HSE06 on r2SCAN geometries run on amorphous ternary oxide containing gallium and zinc in a mole ratio of 2 to 1, O atom (neighbours Ga at 1.82 Å (which has 4 O), Ga at 1.82 Å (4 O), Zn at 2.39 Å (5 O); 2.96 Å from the defect) at interstitial H (charge -1; as H on metal; nearest metals Ga at 1.5 Å, Ga at 2.5 Å, Ga at 2.8 Å, Ga at 3.0 Å and Ga at 3.1 Å) (remark: such values missed their lab check; a learned potential made the glass; usually not the lowest form at this charge) finished: ¹⁷O QCC (C_Q) = -6.42 MHz, asymmetry parameter η of the electric field gradient tensor = 0.68
HSE06 on r2SCAN geometries run on non-crystalline In–Ga–Zn oxide with [In]:[Ga]:[Zn] = 5:1:6, O atom (bonded to 3 In and 2 Zn; 2.65 Å from the defect) at an O vacancy (charge +2; the missing O was bonded to 1 In, 1 Ga and 2 Zn; nearest metals Zn at 1.9 Å, Zn at 2.2 Å, Ga at 2.4 Å, In at 2.6 Å and Zn at 3.1 Å) (remark: such values missed their lab check; a learned potential made the glass) finished: ¹⁷O QCC (C_Q) = 3.57 MHz
HSE06 on r2SCAN geometries run on amorphous ternary oxide containing indium and gallium in a mole ratio of 1 to 1, O atom (bonded to 2 Ga; 2.33 Å from the defect) at an O vacancy with one H 2.5 Å away (charge -1; as H on metal; the missing O was bonded to 3 In; the metals nearest to the vacant site are In at 1.6 Å, In at 1.9 Å, In at 2.2 Å, Ga at 3.2 Å and In at 3.5 Å) (remark: such values missed their lab check; a learned potential made the glass; metals trap two of the electrons, and in HSE06 such forms are almost never as stable as charge +1) finished: ¹⁷O QCC (C_Q) = -6.35 MHz
LAK on r2SCAN geometries run on amorphous ternary oxide containing indium and gallium in a mole ratio of 1 to 2, O atom (bonded to 2 In and 1 Ga; 2.88 Å from the defect) at an O vacancy (charge 0; the missing O was bonded to 2 In and 1 Ga; nearest metals In at 1.6 Å, Ga at 1.8 Å, In at 2.7 Å, Ga at 3.0 Å and Ga at 3.3 Å) (remark: such values missed their lab check; a learned potential made the glass) finished: ¹⁷O QCC (C_Q) = 5.42 MHz
r2SCAN run on amorphous ternary oxide containing indium and gallium in a mole ratio of 2 to 1, O atom (bonded to 2 In and 1 Ga at 1.83 to 2.16 Å), defect-free, quenched sample 5 (remark: such values missed their lab check; a learned potential made the glass) finished: ¹⁷O QCC (C_Q) = 5.31 MHz, asymmetry parameter η of the electric field gradient tensor = 0.81
LAK on r2SCAN geometries run on non-crystalline In–Ga–Zn oxide with [In]:[Ga]:[Zn] = 3:1:1, O atom (bonded to 4 In; 3.26 Å from the defect) at an O vacancy holding two H (charge 0; as two H on metals; the missing O was bonded to 4 In; nearest metals In at 2.1 Å, In at 2.2 Å, In at 2.4 Å, In at 2.6 Å and In at 3.8 Å) (remark: such values missed their lab check; a learned potential made the glass; the structure isn't a minimum in HSE06) finished: ¹⁷O QCC (C_Q) = -1.88 MHz
HSE06 on r2SCAN geometries run on amorphous ternary oxide containing indium and gallium in a mole ratio of 1 to 5, O atom (bonded to 1 In and 3 Ga; to 1 In and 2 Ga without the defect; 3.82 Å from the defect) at an O vacancy (charge 0; the missing O was bonded to 3 Ga; nearest metals Ga at 1.9 Å, Ga at 2.2 Å, Ga at 2.4 Å, Ga at 2.6 Å and Ga at 3.9 Å) (remark: such values missed their lab check; a learned potential made the glass) finished: ¹⁷O QCC (C_Q) = -2.45 MHz
r2SCAN run on non-crystalline In–Ga–Zn oxide with [In]:[Ga]:[Zn] = 2:3:1, O atom (bonded to 1 In and 2 Ga; 3.59 Å from the defect) at an O vacancy with one H 2.1 Å away (charge -1; as H on metal; the missing O was bonded to 1 In and 2 Ga; the metals nearest to the vacant site are Ga at 1.6 Å, Ga at 1.6 Å, In at 2.3 Å, Ga at 3.5 Å and Ga at 3.8 Å) (remark: such values missed their lab check; a learned potential made the glass; metals trap two of the electrons, and in HSE06 such forms are almost never as stable as charge +1) finished: ¹⁷O QCC (C_Q) = 4.84 MHz, asymmetry parameter η of the electric field gradient tensor = 0.51
r2SCAN run on non-crystalline In–Ga–Zn oxide with [In]:[Ga]:[Zn] = 1:4:1, O atom (bonded to 1 In and 2 Ga at 1.85 to 2.00 Å), defect-free, quenched sample 3 (remark: such values missed their lab check; a learned potential made the glass) finished: ¹⁷O QCC (C_Q) = 5.69 MHz, asymmetry parameter η of the electric field gradient tensor = 0.11
r2SCAN run on non-crystalline In–Ga–Zn oxide with [In]:[Ga]:[Zn] = 2:1:3, O atom (bonded to 2 In and 2 Zn; 3.74 Å from the defect) at an O vacancy with one H 2.2 Å away (charge -1; as H on metal; the missing O was bonded to 1 Ga and 2 Zn; the metals nearest to the vacant site are In at 1.6 Å, In at 1.8 Å, Ga at 2.5 Å, Zn at 2.6 Å and Zn at 3.2 Å) (remark: such values missed their lab check; a learned potential made the glass; the structure isn't a minimum in HSE06; metals trap two of the electrons, and in HSE06 such forms are almost never as stable as charge +1; includes a lasting rearrangement of the glass) finished: ¹⁷O QCC (C_Q) = 3.65 MHz, asymmetry parameter η of the electric field gradient tensor = 0.18
HSE06 on r2SCAN geometries run on amorphous ternary oxide containing indium and zinc in a mole ratio of 5 to 1, O atom (bonded to 1 In and 3 Zn; 2.56 Å from the defect) at an O vacancy with one H 2.8 Å away (charge -1; as H on metal; the missing O was bonded to 2 In and 1 Zn; the metals nearest to the vacant site are In at 1.8 Å, Zn at 1.9 Å, In at 2.5 Å, Zn at 2.7 Å and In at 3.6 Å) (remark: such values missed their lab check; a learned potential made the glass; it may ionize in a larger cell; metals trap two of the electrons, and in HSE06 such forms are almost never as stable as charge +1) finished: ¹⁷O QCC (C_Q) = 0.91 MHz
LAK on r2SCAN geometries run on amorphous In-Ga-Zn oxide (In:Ga:Zn = 3:2:1), O atom (bonded to 2 In and 2 Ga; 3.90 Å from the defect) at an O vacancy (charge 0; the missing O was bonded to 3 In; nearest metals In at 1.9 Å, In at 1.9 Å, In at 2.5 Å, In at 3.0 Å and Ga at 3.4 Å) (remark: such values missed their lab check; a learned potential made the glass) finished: ¹⁷O QCC (C_Q) = 2.34 MHz
r2SCAN run on non-crystalline In–Ga–Zn oxide with [In]:[Ga]:[Zn] = 1:3:2, O atom (bonded to 2 In and 2 Ga; 3.96 Å from the defect) at interstitial H (charge -1; as a hydroxyl; nearest metals Ga at 2.3 Å, Zn at 2.4 Å, Zn at 2.7 Å, In at 2.8 Å and Ga at 2.8 Å) (remark: such values missed their lab check; a learned potential made the glass; metals trap two of the electrons, and in HSE06 such forms are almost never as stable as charge +1; includes a lasting rearrangement of the glass) finished: ¹⁷O QCC (C_Q) = 3.48 MHz, asymmetry parameter η of the electric field gradient tensor = 0.57
HSE06 on r2SCAN geometries run on amorphous ternary oxide containing indium and zinc in a mole ratio of 2 to 1, O atom (bonded to 1 In and 3 Zn at 1.92 to 2.18 Å), defect-free, quenched sample 4 (remark: such values missed their lab check; a learned potential made the glass; the sign means little, as η is near 1) finished: ¹⁷O QCC (C_Q) = 2.50 MHz
LAK on r2SCAN geometries run on amorphous In-Zn oxide (In:Zn = 1:1), O atom (bonded to 3 In and 1 Zn; 3.45 Å from the defect) at an O vacancy (charge +2; the missing O was bonded to 2 In and 2 Zn; nearest metals In at 2.2 Å, Zn at 2.3 Å, Zn at 2.5 Å, In at 2.7 Å and Zn at 2.9 Å) (remark: such values missed their lab check; a learned potential made the glass; includes a lasting rearrangement of the glass) finished: ¹⁷O QCC (C_Q) = -0.89 MHz
HSE06 on r2SCAN geometries run on amorphous ternary oxide containing gallium and zinc in a mole ratio of 5 to 1, O atom (bonded to 3 Ga; 3.41 Å from the defect) at interstitial H (charge -1; as a hydroxyl; nearest metals Ga at 2.5 Å, Ga at 2.5 Å, Ga at 2.5 Å, Zn at 2.6 Å and Ga at 3.2 Å) (remark: such values missed their lab check; a learned potential made the glass; metals trap two of the electrons) finished: ¹⁷O QCC (C_Q) = 4.66 MHz
LAK on r2SCAN geometries run on amorphous ternary oxide containing gallium and zinc in a mole ratio of 1 to 2, O atom (bonded to 2 Ga and 1 Zn; 3.57 Å from the defect) at interstitial H (charge +1; as a hydroxyl; nearest metals Zn at 2.4 Å, Zn at 2.5 Å, Ga at 2.6 Å, Zn at 2.7 Å and Ga at 3.4 Å) (remark: such values missed their lab check; a learned potential made the glass; includes a lasting rearrangement of the glass) finished: ¹⁷O QCC (C_Q) = 4.73 MHz
HSE06 on r2SCAN geometries run on amorphous In-Ga-Zn oxide (In:Ga:Zn = 2:1:1), O atom (bonded to 2 In, 1 Ga and 1 Zn; 3.27 Å from the defect) at interstitial H (charge -1; as H on metal; nearest metals In at 1.8 Å, In at 2.7 Å, Zn at 2.8 Å, Zn at 2.9 Å and Zn at 3.5 Å) (remark: such values missed their lab check; a learned potential made the glass; usually not the lowest form at this charge) finished: ¹⁷O QCC (C_Q) = 1.34 MHz
HSE06 on r2SCAN geometries run on non-crystalline In–Ga–Zn oxide with [In]:[Ga]:[Zn] = 10:1:1, O atom (bonded to 4 In; 3.35 Å from the defect) at an O vacancy (charge 0; the missing O was bonded to 3 In and 1 Ga; nearest metals Ga at 1.7 Å, In at 1.9 Å, In at 2.4 Å, In at 2.9 Å and In at 3.5 Å) (remark: such values missed their lab check; a learned potential made the glass; the sign means little, as η is near 1) finished: ¹⁷O QCC (C_Q) = -2.67 MHz
r2SCAN run on amorphous InGaZnO4 of low density (5.24 g/cm³), O atom (bonded to 2 In and 1 Ga; to 2 In, 1 Ga and 1 Zn without the defect; 3.59 Å from the defect) at an O vacancy with one H 2.4 Å away (charge -1; as H on metal; the missing O was bonded to 1 Ga and 2 Zn; the metals nearest to the vacant site are Zn at 1.5 Å, Ga at 1.6 Å, Zn at 1.6 Å, Zn at 3.5 Å and Ga at 3.6 Å) (remark: such values missed their lab check; a learned potential made the glass; metals trap two of the electrons, and in HSE06 such forms are almost never as stable as charge +1) finished: ¹⁷O QCC (C_Q) = 4.27 MHz, asymmetry parameter η of the electric field gradient tensor = 0.29
LAK on r2SCAN geometries run on non-crystalline In–Ga–Zn oxide with [In]:[Ga]:[Zn] = 1:1:4, O atom (bonded to 2 Ga and 1 Zn; 4.00 Å from the defect) at interstitial H (charge -1; as H on metal; nearest metals Zn at 1.6 Å, Zn at 1.7 Å, Ga at 3.0 Å, Ga at 3.1 Å and Zn at 3.6 Å) (remark: such values missed their lab check; a learned potential made the glass; usually not the lowest form at this charge) finished: ¹⁷O QCC (C_Q) = 5.17 MHz
HSE06 on r2SCAN geometries run on amorphous ternary oxide containing indium and gallium in a mole ratio of 3 to 1, O atom (bonded to 3 In; 3.45 Å from the defect) at an O vacancy holding one H (charge -1; as H on metal; the missing O was bonded to 3 In and 1 Ga; nearest metals In at 1.9 Å, In at 2.0 Å, Ga at 2.1 Å, In at 2.7 Å and Ga at 3.7 Å) (remark: such values missed their lab check; a learned potential made the glass; it may ionize in a larger cell; metals trap two of the electrons, and in HSE06 such forms are almost never as stable as charge +1; the sign means little, as η is near 1) finished: ¹⁷O QCC (C_Q) = -2.97 MHz
HSE06 on r2SCAN geometries run on amorphous ternary oxide containing gallium and zinc in a mole ratio of 1 to 1, O atom (bonded to 1 Ga and 3 Zn at 1.78 to 2.10 Å), defect-free, quenched sample 6 (remark: such values missed their lab check; a learned potential made the glass) finished: ¹⁷O QCC (C_Q) = -2.55 MHz
LAK on r2SCAN geometries run on amorphous ternary oxide containing indium and zinc in a mole ratio of 1 to 3, O atom (bonded to 2 In and 2 Zn; 3.50 Å from the defect) at an O vacancy (charge 0; the missing O was bonded to 3 In and 1 Zn; nearest metals In at 1.8 Å, In at 2.0 Å, Zn at 2.5 Å, In at 2.7 Å and In at 3.5 Å) (remark: such values missed their lab check; a learned potential made the glass; it may ionize in a larger cell) finished: ¹⁷O QCC (C_Q) = -1.52 MHz
LAK on r2SCAN geometries run on Ga2O3 (amorphous), O atom (neighbours Ga at 1.87 Å (which has 4 O), Ga at 1.91 Å (3 O), Ga at 1.95 Å (5 O); 3.55 Å from the defect) at an O vacancy (charge 0; the missing O was bonded to 4 Ga; nearest metals Ga at 2.0 Å, Ga at 2.1 Å, Ga at 2.3 Å, Ga at 2.3 Å and Ga at 3.1 Å) (remark: such values missed their lab check; a learned potential made the glass) finished: ¹⁷O QCC (C_Q) = 5.11 MHz, asymmetry parameter η of the electric field gradient tensor = 0.59
LAK on r2SCAN geometries run on non-crystalline In–Ga–Zn oxide with [In]:[Ga]:[Zn] = 4:2:3, O atom (neighbours Zn at 1.90 Å (which has 4 O), Zn at 1.94 Å (5 O), In at 2.23 Å (5 O); 2.6 Å from the defect) at interstitial H (charge -1; as H on metal; nearest metals Zn at 1.6 Å, In at 2.0 Å, Zn at 2.7 Å, Zn at 2.8 Å and Zn at 3.1 Å) (remark: such values missed their lab check; a learned potential made the glass; usually not the lowest form at this charge; includes a lasting rearrangement of the glass; the sign means little, as η is near 1) finished: ¹⁷O QCC (C_Q) = -2.24 MHz, asymmetry parameter η of the electric field gradient tensor = 0.99
LAK on r2SCAN geometries run on amorphous In-Ga-Zn oxide (In:Ga:Zn = 1:2:1), O atom (bonded to 1 In, 2 Ga and 1 Zn; 3.63 Å from the defect) at interstitial H (charge +1; as a hydroxyl; nearest metals Ga at 2.5 Å, Ga at 2.5 Å, Zn at 2.9 Å, In at 3.0 Å and In at 4.0 Å) (remark: such values missed their lab check; a learned potential made the glass; includes a lasting rearrangement of the glass) finished: ¹⁷O QCC (C_Q) = -2.86 MHz